[PET-MAD-S 1.6 (machine-learned potential)] cadmium(II) selenide (P3221, #154): compression modulus = 45 GPa [expt.: CdSe (P63mc): bulk modulus = 53 GPa]
[PET-OMat-S (machine-learned potential)] GaCN2 (P63/mmc, #194): formation energy = 0.12 eV/atom
[revTPSS] dicopper tin trisulfide (Cm, #8), Cm-type ordering (remark: doubtful: it includes the strain energy of another functional's geometry): energy relative to the ordered Cc structure = 58.83 meV per atom
[HSE06@PBE] Al2PAs (P-4m2, #115): theoretical Eg = 1.94 eV
[DFT-LDA] LaMnRuSi2 (I-4m2, #119), under uniaxial strain of +1.5% in the [100] direction: electronic density of states near the Fermi level (within about 0.2 eV) = 0.739 states/eV per atom, spin polarization around the Fermi energy = -29.75 %, maximum atom-resolved spin moment = 2.238 μB
[rev-vdW-DF2] HfTa2C2Si (P3m1, #156), shear strain of +4.5% between the [0001] and [1-100] directions: electronic density of states near the Fermi level (within about 0.2 eV) = 0.405 states/eV per atom
[PBE+D3(BJ)] WPtS4 (P2/m, #10): formation energy = -0.41 eV/atom
[SevenNet-l3i5 (machine-learned potential)] Pt4GeSi3 (Pmn21, #31), (010) plane strained biaxially by +3.6%: total energy per atom referenced to zero strain = 13.59 meV per atom, mean in-plane stress σ∥ (positive = tensile) = 3.624 GPa
[GGA-PBEsol] Sc5InN6 (P2/m, #10): cell length a = 5.508 Å, b-axis lattice constant = 3.185 Å, unit-cell edge length c = 7.778 Å, density = 5.155 g/cm³, nearest-neighbor distance averaged over all atoms = 2.223 Å, lattice angle β of the conventional cell = 90.31 degrees
[SevenNet-l3i5 (machine-learned potential)] GdRuNiSi2 (I-4m2, #119): average volume per atom = 16.1 A^3/atom
[GGA-PBEsol] Zn4Te3S (Cm, #8), under uniaxial strain of +3% in the [010] direction: effective mass of electrons = 0.12 mₑ
[SevenNet-0 (machine-learned potential)] Pb2ZrHfO6 (P4mm, #99): average volume per atom = 14.9 A^3/atom
[DFT-LDA] SnGeSSe, freestanding sheet, ε_biax = +2% in plane (remark: doubtful): VBM depth below vacuum = 5.08 eV
[r²SCAN] CsKCrF6 (P63mc): maximum atom-resolved spin moment = 1.950 μB
[GGA-PBE] CdAl2HfO6 (P-3m1), +1.5% biaxial strain in the (0001) plane: average volume per atom = 11.7 A^3/atom
[PW91] InAu7O4 (C2/m, #12), (100) biaxial strain, ε∥ = +3%, ε⊥ = 0: theoretical smallest direct gap = 0.556 eV
[MACE-MPA-0 (machine-learned potential)] Al6C3As2 (R-3m) (remark: without LO-TO splitting): highest Γ-point phonon frequency = 768 cm⁻¹
[rev-vdW-DF2] titanium(IV) sulfide (P63mc, #186), at the lattice parameters of SnS2: theoretical smallest direct gap = 0.170 eV
[PBE+D3(BJ)] WMo3S8 (Imm2, #44): hole effective mass (harmonic mean over directions) = 0.687 mₑ
[DFT-LDA] ScAlO3 (R32): effective mass of electrons = 1.78 mₑ
[DFT-LDA] Ge2SiC (P3m1), +1.5% biaxial strain in the (0001) plane: average volume per atom = 16.4 A^3/atom
[GGA-PBE] InGaAsSb (Pmm2, #25): formation energy = -0.18 eV/atom
[r²SCAN] rocksalt silver(I) chloride, (111) plane strained biaxially by +2.4% (remark: doubtful): hole effective mass (harmonic mean over directions) = 0.697 mₑ
[r²SCAN] Tl-2201 (Tl2201) (I4/mmm, #139): electronic density of states near the Fermi level (within about 0.4 eV) = 0.114 states/eV per atom
[PET-OMat-S (machine-learned potential)] Ba2HfO4 (I4/mmm, #139), under uniaxial strain of -2% in the [001] direction: total energy per atom referenced to zero strain = 3.487 meV per atom, tension-positive uniaxial stress = -3.363 GPa
[PET-MAD-S 1.6 (machine-learned potential)] LiSb2 (Cmcm, #63) (remark: without LO-TO splitting): highest Γ-point phonon frequency = 286 cm⁻¹
[GGA-PBEsol] Al2CS (P3m1, #156): density = 2.650 g/cm³, unit-cell edge length c = 6.026 Å
[PBE+D3(BJ)] AuGaF4 (Cmmm), on the lattice of AuScF4: nearest-neighbor distance averaged over all atoms = 2.034 Å, mean distance between the gallium site and the 6 closest atoms = 1.972 Å
[GFN1-xTB (tight binding)] SnSi3Ge4 (Amm2, #38), (010) plane strained biaxially by +2.4%: average volume per atom = 24.9 A^3/atom
[SevenNet-0 (machine-learned potential)] Hg3Bi2 (Pn-3m, #224): elastic stiffness constant C11 = 26.17 GPa, elastic stiffness constant C12 = 21.30 GPa, elastic stiffness constant C44 = -0.94 GPa
[GGA-PBE] TiTaW2Mo4 (R-3m, #166): electronic density of states near the Fermi level (within about 0.2 eV) = 0.612 states/eV per atom
[WC] BaPbTi2O6 (P4/mmm, #123) (remark: doubtful: it includes the strain energy of another functional's geometry): formation energy = -2.90 eV/atom